crystal	space group	theory	smallest first-neighbour distance of manganese [Å]	maximum first-shell Mn–neighbour separation r_max [Å]
beta-Mn2V2O7	C2/m, No. 12	HSE06	2.120	2.323